Calculated properties

Compound	Space group	System	Method	Remark	Result
CdSe (cadmium(II) selenide)	F-43m	pure shear stress on the (111) plane in the [11-2] direction	RPBE	-	shear stress (true) at 42% applied shear strain 2.36 GPa; shear stress (true) at 45.5% applied shear strain 2.47 GPa; shear stress (true) at 49% applied shear strain 2.53 GPa; shear stress (true) at 52.5% applied shear strain 2.56 GPa; shear stress (true) at 54.2% applied shear strain 2.54 GPa; shear stress (true) at 56% applied shear strain 2.46 GPa
AlSb	F-43m	in shear on (111) along [-1-12], other stresses relaxed	RPBE	-	shear stress (true) at 1.4% applied shear strain 0.35 GPa; shear stress (true) at 3.5% applied shear strain 0.88 GPa; shear stress (true) at 7% applied shear strain 1.83 GPa; shear stress (true) at 10.5% applied shear strain 2.83 GPa; shear stress (true) at 14% applied shear strain 3.85 GPa; shear stress (true) at 17.5% applied shear strain 4.83 GPa
Pt<sub>2</sub>Si (diplatinum silicide)	I4/mmm	pure shear stress on the (011) plane in the [11-1] direction	DFT-PBEsol	-	shear stress (true) at 1.4% applied shear strain 0.96 GPa; shear stress (true) at 2.4% applied shear strain 1.71 GPa; shear stress (true) at 3% applied shear strain 2.10 GPa; shear stress (true) at 3.5% applied shear strain 2.48 GPa; shear stress (true) at 4.4% applied shear strain 3.05 GPa; shear stress (true) at 5.2% applied shear strain 3.35 GPa
Si	Fd-3m	ordered alloy with Te on 1 of 16 Si sites, neutral Si15Te cell of symmetry R3m, in shear on (111) along [11-2], other stresses relaxed	DFT-r2SCAN	the structure may change to another form before the highest stress; the cell distorts with no load, and only one orientation of that was followed; a metastable form, as the cell has a lower one with no load	shear stress (true) at 10.5% applied shear strain 2.56 GPa; shear stress (true) at 14% applied shear strain 3.22 GPa; shear stress (true) at 17.5% applied shear strain 3.86 GPa; shear stress (true) at 21% applied shear strain 4.53 GPa; shear stress (true) at 24.5% applied shear strain 5.31 GPa; shear stress (true) at 28% applied shear strain 6.09 GPa